First-principles data

Q: What does r2SCAN give for a Zn atom (bonded to 4 O; 3.58 Å from the defect) at an O vacancy holding one H (charge +1; as H on metal; the missing O was bonded to 1 In, 1 Ga and 1 Zn; nearest metals Ga at 1.5 Å, Zn at 2.4 Å, In at 3.3 Å, Zn at 3.4 Å and Zn at 3.4 Å) in low-density non-crystalline InGaZnO4 (mass density 5.24 g/cm³) (remark: such values missed their lab check; a learned potential made the glass)?
A: The ⁶⁷Zn quadrupolar coupling constant C_Q is -18.9 MHz and the asymmetry η_Q of the quadrupole coupling tensor is 0.68.